1. isolated neutral He–F atom pair, lowest-energy electronic solution found, head-on encounter, energy as ECM: scalar-relativistic r2SCAN (remark: not checked against measurements) distance of closest approach at 1 eV 1.372 Å, distance of closest approach at 3 eV 1.122 Å, distance of closest approach at 10 eV 0.832 Å, distance of closest approach at 30 eV 0.564 Å, distance of closest approach at 100 eV 0.3814 Å, distance of closest approach at 300 eV 0.2484 Å